According to r2SCAN+D3(BJ), the (100) surface of KAgF5 [C2/m] (12.7 Å film) has a vacuum work function of 8.91 eV.